{"formula": "monoclinic hafnia", "case": "C–N complex (CO–NO)", "xc": "r2SCAN meta-GGA", "remark": "a level of C_O–N_O may be missing", "lowest energy found relative to the nearest pair (charge -3, 3.64 Å apart) [eV]": -0.12, "lowest energy found relative to the nearest pair (charge -3, 3.84 Å apart) [eV]": -0.15}
{"formula": "orthorhombic rubidium magnesium phosphate", "sg": "Pnma", "case": "(001) face, O-terminated, with Rb beneath, from the bulk band edges", "xc": "r2SCAN meta-GGA", "electron affinity [eV]": 0.72}